compound  symmetry  method  result
orthorhombic Sr₂BiO₄  Pbam, no. 55  r2SCAN  ΔHf -2.25 eV atom⁻¹
orthorhombic GaAlSiO₄  Pna2₁, no. 33  r2SCAN  magnetic moment per atom 0.00 μ_B/atom